DFT results

r²SCAN on HSE06 geometries predicts that Ca on Ga's site next to Sc on Ga's site in wurtzite GaN (P63mc) (charge +1, spin 1, about Cs symmetry, nucleus: Ga with 4 N at 1.92 to 1.96 Å, 1.96 Å from the atom with the most spin, mean of 2 alike) has an e²qQ/h for ⁶⁹Ga of 17.5 MHz and an atomic spin population (Voronoi partitioning) of -0.007 electrons.
DD-PBE0 on HSE06 geometries predicts that Sr on Ga's site in β-Ga2O3 (C2/m) (charge +1, spin 1, on the Ga site with 6 O at a mean 2.00 Å, about Cs symmetry, nucleus: Ga with 4 O at 1.82 to 1.87 Å, 2.9 Å from the atom with the most spin, mean of 2 alike) (remark: a lower, rearranged state exists) has an e²qQ/h for ⁶⁹Ga of 12.7 MHz and an atomic spin population (Voronoi partitioning) of -0.006 electrons.